DFT results

formula & symmetry & case & theory & calculated band gap [eV] \\
\hline
Hg$_5$Se$_4$Te & R3m, no. 160 & (0001) biaxial strain, ε = -3% & r2SCANh & 0.00 \\
LiCaBi & P63/mmc & - & r2SCAN+SOC & 0.00 \\